Calculated properties

Al<sub>2</sub>Ga<sub>5</sub>N<sub>5</sub>P<sub>2</sub> (Cm)
functional: PET-MAD-S 1.6 (machine-learned potential)
arithmetic mean of the Voigt and Reuss shear moduli: 84.65 GPa
isotropic Young's modulus in the Voigt–Reuss–Hill (VRH) scheme: 213.2 GPa
ν (Hill average): 0.260
H<sub>V</sub> (empirical estimate): 12.78 GPa
longitudinal wave speed c<sub>L</sub> in a polycrystal: 7.387 km/s
transverse elastic wave velocity in the polycrystal: 4.210 km/s

V<sub>2</sub>KBr<sub>5</sub>Cl (Cm)
functional: SevenNet-0 (machine-learned potential)
arithmetic mean of the Voigt and Reuss shear moduli: 5.34 GPa
isotropic Young's modulus in the Voigt–Reuss–Hill (VRH) scheme: 14.31 GPa
maximum phonon frequency at Γ (simulation cell): 245.0 cm^-1
energy of mixing ΔE<sub>mix</sub> (reference states: KV<sub>2</sub>Cl<sub>6</sub> and KV<sub>2</sub>Br<sub>6</sub>, both in space group P-31m): 0.485 meV/atom
ν (Hill average): 0.341
longitudinal wave speed c<sub>L</sub> in a polycrystal: 2.569 km/s

Ti4WCo3 (P4/mmm)
functional: EAM (force field)
arithmetic mean of the Voigt and Reuss shear moduli: 50.30 GPa
isotropic Young's modulus in the Voigt–Reuss–Hill (VRH) scheme: 135.4 GPa
C11: 176.3 GPa
C12: 130.8 GPa
C13: 133.7 GPa
C33: 168.6 GPa

CoMnBaP<sub>2</sub> (I-4m2)
functional: PET-OMat-S (machine-learned potential)
arithmetic mean of the Voigt and Reuss shear moduli: 49.04 GPa
isotropic Young's modulus in the Voigt–Reuss–Hill (VRH) scheme: 122.0 GPa
C11: 160.1 GPa
C12: 46.55 GPa
C13: 46.34 GPa
C33: 120.8 GPa

In<sub>4</sub>B<sub>4</sub>P<sub>2</sub>Sb<sub>3</sub>As<sub>3</sub> (Fmm2)
functional: PET-OMAD-S (machine-learned potential)
arithmetic mean of the Voigt and Reuss shear moduli: 36.03 GPa
isotropic Young's modulus in the Voigt–Reuss–Hill (VRH) scheme: 93.64 GPa
maximum phonon frequency at Γ (simulation cell): 556.6 cm^-1
energy of mixing ΔE<sub>mix</sub> (reference states: In<sub>2</sub>B<sub>2</sub>PSb<sub>3</sub> and In<sub>2</sub>B<sub>2</sub>PAs<sub>3</sub>, both in space group P-4m2): -1.083 meV/atom
ν (Hill average): 0.299
H<sub>V</sub> (empirical estimate): 5.441 GPa

Al<sub>2</sub>B<sub>5</sub>N<sub>7</sub> (R3m)
functional: PBEsol
arithmetic mean of the Voigt and Reuss shear moduli: 205.7 GPa
isotropic Young's modulus in the Voigt–Reuss–Hill (VRH) scheme: 501.5 GPa
C11: 603.9 GPa
C12: 146.9 GPa

InAu<sub>12</sub>Si (R-3)
functional: PET-OMAD-S (machine-learned potential)
arithmetic mean of the Voigt and Reuss shear moduli: 15.49 GPa
isotropic Young's modulus in the Voigt–Reuss–Hill (VRH) scheme: 44.78 GPa
C11: 191.8 GPa
C12: 134.2 GPa
C13: 126.2 GPa
C33: 129.1 GPa

PdKCsH<sub>6</sub> (F-43m)
functional: WC
arithmetic mean of the Voigt and Reuss shear moduli: 5.37 GPa
isotropic Young's modulus in the Voigt–Reuss–Hill (VRH) scheme: 14.34 GPa
maximum phonon frequency at Γ (simulation cell): 1951 cm^-1
ν (Hill average): 0.334
longitudinal wave speed c<sub>L</sub> in a polycrystal: 2.673 km/s
transverse elastic wave velocity in the polycrystal: 1.336 km/s

Sc<sub>8</sub>SeS<sub>5</sub> (Immm)
functional: MACE-MPA-0 (machine-learned potential)
arithmetic mean of the Voigt and Reuss shear moduli: 45.73 GPa
isotropic Young's modulus in the Voigt–Reuss–Hill (VRH) scheme: 115.1 GPa
maximum phonon frequency at Γ (simulation cell): 327.2 cm^-1
energy of mixing ΔE<sub>mix</sub> (reference states: Sc<sub>4</sub>S<sub>3</sub> and Sc<sub>4</sub>Se<sub>3</sub>, both in space group Cmmm): 0.718 meV/atom
ν (Hill average): 0.259
longitudinal wave speed c<sub>L</sub> in a polycrystal: 6.196 km/s

Fe<sub>2</sub>RuOsP<sub>4</sub> (Pm)
functional: SevenNet-0 (machine-learned potential)
remark: doubtful: it relaxed to a cell whose proportions differ from the given one's by over 8%
arithmetic mean of the Voigt and Reuss shear moduli: 60.70 GPa
isotropic Young's modulus in the Voigt–Reuss–Hill (VRH) scheme: 165.6 GPa
maximum phonon frequency at Γ (simulation cell): 382.2 cm^-1
energy of mixing ΔE<sub>mix</sub> (reference states: RuFeP<sub>2</sub> and OsFeP<sub>2</sub>, both in space group Pmc21): 0.174 meV/atom
ν (Hill average): 0.364
longitudinal wave speed c<sub>L</sub> in a polycrystal: 5.703 km/s

SnNiCuAg (Ama2)
functional: SevenNet-l3i5 (machine-learned potential)
arithmetic mean of the Voigt and Reuss shear moduli: 21.26 GPa
isotropic Young's modulus in the Voigt–Reuss–Hill (VRH) scheme: 59.77 GPa
ν (Hill average): 0.406
longitudinal wave speed c<sub>L</sub> in a polycrystal: 3.796 km/s
transverse elastic wave velocity in the polycrystal: 1.514 km/s
Debye temperature derived from elastic moduli: 204.3 K

YFrO<sub>2</sub> (P6<sub>3</sub>/mmc)
functional: PET-MAD-S 1.6 (machine-learned potential)
arithmetic mean of the Voigt and Reuss shear moduli: 31.97 GPa
isotropic Young's modulus in the Voigt–Reuss–Hill (VRH) scheme: 85.95 GPa
C11: 180.4 GPa
C12: 62.64 GPa
C13: 37.93 GPa
C33: 191.1 GPa

2H-SiC (P6<sub>3</sub>mc)
functional: PBEsol
arithmetic mean of the Voigt and Reuss shear moduli: 183.0 GPa
isotropic Young's modulus in the Voigt–Reuss–Hill (VRH) scheme: 431.4 GPa
C11: 502.1 GPa
C12: 112.5 GPa
C13: 59.54 GPa
C33: 544.5 GPa
experiment: SiC (phase not stated): Young's modulus 420 GPa (fibre); SiC (α, P63mc): shear modulus 177 GPa (ceramic, sintered)

Sn<sub>8</sub>Pd<sub>7</sub> (P2/m)
functional: PET-MAD-S 1.6 (machine-learned potential)
arithmetic mean of the Voigt and Reuss shear moduli: 32.85 GPa
isotropic Young's modulus in the Voigt–Reuss–Hill (VRH) scheme: 87.34 GPa
ν (Hill average): 0.329
longitudinal wave speed c<sub>L</sub> in a polycrystal: 3.728 km/s
transverse elastic wave velocity in the polycrystal: 1.881 km/s
Debye temperature derived from elastic moduli: 230.5 K

AuAgS<sub>2</sub> (P2<sub>1</sub>/c)
functional: PBEsol
arithmetic mean of the Voigt and Reuss shear moduli: 14.21 GPa
isotropic Young's modulus in the Voigt–Reuss–Hill (VRH) scheme: 38.37 GPa
ν (Hill average): 0.350

Hg<sub>2</sub>BaCs<sub>2</sub>S<sub>4</sub> (C2/m)
functional: PET-OMAD-S (machine-learned potential)
arithmetic mean of the Voigt and Reuss shear moduli: 11.53 GPa
isotropic Young's modulus in the Voigt–Reuss–Hill (VRH) scheme: 29.15 GPa
maximum phonon frequency at Γ (simulation cell): 275.9 cm^-1
ν (Hill average): 0.265
longitudinal wave speed c<sub>L</sub> in a polycrystal: 2.548 km/s
transverse elastic wave velocity in the polycrystal: 1.442 km/s

Mg<sub>2</sub>HgSnS<sub>3</sub>Te (Imm2)
functional: PET-OMat-S (machine-learned potential)
arithmetic mean of the Voigt and Reuss shear moduli: 9.73 GPa
isotropic Young's modulus in the Voigt–Reuss–Hill (VRH) scheme: 27.08 GPa
maximum phonon frequency at Γ (simulation cell): 346.1 cm^-1
ν (Hill average): 0.391
longitudinal wave speed c<sub>L</sub> in a polycrystal: 3.273 km/s
transverse elastic wave velocity in the polycrystal: 1.383 km/s

Ca<sub>3</sub>SrO<sub>12</sub> (C2)
functional: MACE-MPA-0 (machine-learned potential)
arithmetic mean of the Voigt and Reuss shear moduli: 26.84 GPa
isotropic Young's modulus in the Voigt–Reuss–Hill (VRH) scheme: 71.61 GPa
maximum phonon frequency at Γ (simulation cell): 865.9 cm^-1
energy of mixing ΔE<sub>mix</sub> (reference states: SrO<sub>3</sub> and CaO<sub>3</sub>, both in space group Aea2): 0.789 meV/atom
ν (Hill average): 0.334
longitudinal wave speed c<sub>L</sub> in a polycrystal: 5.829 km/s

SnGa<sub>6</sub>Pd<sub>8</sub>Ge (R3)
functional: MACE-MPA-0 (machine-learned potential)
arithmetic mean of the Voigt and Reuss shear moduli: 43.50 GPa
isotropic Young's modulus in the Voigt–Reuss–Hill (VRH) scheme: 115.2 GPa
C11: 165.8 GPa
C12: 79.35 GPa
C13: 80.70 GPa
C33: 168.4 GPa

Zn<sub>2</sub>Pd<sub>5</sub>Mg (I4/mmm)
functional: PET-OMAD-S (machine-learned potential)
arithmetic mean of the Voigt and Reuss shear moduli: 51.76 GPa
isotropic Young's modulus in the Voigt–Reuss–Hill (VRH) scheme: 138.9 GPa
C11: 214.8 GPa
C12: 90.18 GPa
C13: 135.2 GPa
C33: 166.4 GPa

IrPbNaH<sub>6</sub> (F-43m)
functional: PBEsol
arithmetic mean of the Voigt and Reuss shear moduli: 16.08 GPa
isotropic Young's modulus in the Voigt–Reuss–Hill (VRH) scheme: 42.96 GPa
C11: 71.16 GPa
C12: 29.93 GPa
C44: 13.60 GPa

Al<sub>8</sub>Si (I4/mmm)
functional: PET-OMat-S (machine-learned potential)
arithmetic mean of the Voigt and Reuss shear moduli: 25.33 GPa
isotropic Young's modulus in the Voigt–Reuss–Hill (VRH) scheme: 68.49 GPa
C11: 113.6 GPa
C12: 57.66 GPa
C13: 60.55 GPa
C33: 110.0 GPa

CoIr<sub>2</sub>Ru<sub>3</sub> (P-3m1)
functional: r2SCAN
remark: doubtful
arithmetic mean of the Voigt and Reuss shear moduli: 195.8 GPa
isotropic Young's modulus in the Voigt–Reuss–Hill (VRH) scheme: 484.4 GPa
C11: 621.1 GPa
C12: 175.6 GPa
C13: 144.8 GPa
C33: 593.2 GPa

BaSr3CaZn (I4/mmm)
functional: PET-OMat-S (machine-learned potential)
arithmetic mean of the Voigt and Reuss shear moduli: 8.57 GPa
isotropic Young's modulus in the Voigt–Reuss–Hill (VRH) scheme: 21.28 GPa
maximum phonon frequency at Γ (simulation cell): 126.3 cm^-1
energy of mixing ΔE<sub>mix</sub> (reference states: Ba<sub>4</sub>CaZn and Sr<sub>4</sub>CaZn, both in space group P4/mmm): -1.967 meV/atom
ν (Hill average): 0.242
longitudinal wave speed c<sub>L</sub> in a polycrystal: 2.862 km/s

CuSr<sub>2</sub>Sb (I4/mmm)
functional: PBEsol
arithmetic mean of the Voigt and Reuss shear moduli: 23.62 GPa
isotropic Young's modulus in the Voigt–Reuss–Hill (VRH) scheme: 58.74 GPa
C11: 69.05 GPa
C12: 26.66 GPa
C13: 19.29 GPa
C33: 75.14 GPa

Ni<sub>4</sub>TaZr (F-43m)
functional: PET-OMat-S (machine-learned potential)
arithmetic mean of the Voigt and Reuss shear moduli: 66.38 GPa
isotropic Young's modulus in the Voigt–Reuss–Hill (VRH) scheme: 178.0 GPa
C11: 266.4 GPa
C12: 146.9 GPa
C44: 71.19 GPa
maximum phonon frequency at Γ (simulation cell): 361.8 cm^-1

Al<sub>2</sub>GaIn<sub>3</sub>Mn<sub>6</sub> (Cm)
functional: MACE-MPA-0 (machine-learned potential)
remark: doubtful: it relaxed to a cell whose proportions differ from the given one's by over 8%
arithmetic mean of the Voigt and Reuss shear moduli: 34.60 GPa
isotropic Young's modulus in the Voigt–Reuss–Hill (VRH) scheme: 92.41 GPa
maximum phonon frequency at Γ (simulation cell): 279.2 cm^-1
energy of mixing ΔE<sub>mix</sub> (reference states: Mn<sub>3</sub>Ga<sub>2</sub>Al and Mn<sub>3</sub>In<sub>2</sub>Al, both in space group Cmmm): 18.11 meV/atom
ν (Hill average): 0.336
longitudinal wave speed c<sub>L</sub> in a polycrystal: 4.429 km/s

Ge<sub>2</sub>TeSe (P4/mmm)
functional: LDA
arithmetic mean of the Voigt and Reuss shear moduli: 49.99 GPa
isotropic Young's modulus in the Voigt–Reuss–Hill (VRH) scheme: 119.2 GPa
ν (Hill average): 0.192

HgCd<sub>2</sub>S<sub>2</sub>Te (Imm2)
functional: Stillinger-Weber (force field)
arithmetic mean of the Voigt and Reuss shear moduli: 27.39 GPa
isotropic Young's modulus in the Voigt–Reuss–Hill (VRH) scheme: 70.42 GPa
ν (Hill average): 0.285
longitudinal wave speed c<sub>L</sub> in a polycrystal: 3.835 km/s
transverse elastic wave velocity in the polycrystal: 2.102 km/s
Debye temperature derived from elastic moduli: 231.0 K

Mo<sub>10</sub>NbTi<sub>3</sub>Ta<sub>2</sub> (Amm2)
functional: MACE-MPA-0 (machine-learned potential)
arithmetic mean of the Voigt and Reuss shear moduli: 66.75 GPa
isotropic Young's modulus in the Voigt–Reuss–Hill (VRH) scheme: 183.0 GPa
maximum phonon frequency at Γ (simulation cell): 258.8 cm^-1
energy of mixing ΔE<sub>mix</sub> (reference states: TaNb<sub>2</sub>Mo<sub>5</sub> and TaTi<sub>2</sub>Mo<sub>5</sub>, both in space group I4/mmm): -4.058 meV/atom
ν (Hill average): 0.371
longitudinal wave speed c<sub>L</sub> in a polycrystal: 5.714 km/s

Zn<sub>3</sub>ZrY<sub>2</sub> (P-3m1)
functional: PET-OMAD-S (machine-learned potential)
arithmetic mean of the Voigt and Reuss shear moduli: 30.30 GPa
isotropic Young's modulus in the Voigt–Reuss–Hill (VRH) scheme: 79.85 GPa
C11: 130.1 GPa
C12: 52.75 GPa
C13: 38.01 GPa
C33: 140.0 GPa

Cd<sub>6</sub>Te<sub>4</sub>SSe (Cm)
functional: Stillinger-Weber (force field)
arithmetic mean of the Voigt and Reuss shear moduli: 23.35 GPa
isotropic Young's modulus in the Voigt–Reuss–Hill (VRH) scheme: 60.01 GPa
maximum phonon frequency at Γ (simulation cell): 344.2 cm^-1
energy of mixing ΔE<sub>mix</sub> (reference states: Cd<sub>6</sub>S<sub>5</sub>Se and Cd<sub>6</sub>Te<sub>5</sub>Se, both in space group Cm): 12.89 meV/atom
ν (Hill average): 0.285
longitudinal wave speed c<sub>L</sub> in a polycrystal: 3.676 km/s